Ni$_{5}$AuSe$_{8}$ [#216] | HSE06 | calculated band gap 0.00 eV